Simulation summary

3C-SiC in F-43m, vacancy of C, net spin 0 μB at charge +2 and 1 μB at charge +1; DD-r2SCAN + one-dimensional multiphonon theory with HSE06 coupling (remark: such values missed their lab check badly, and real capture can be far faster); direct multiphonon capture cross-section at 300 K (hole capture at charge +1) 1.9e-22 cm²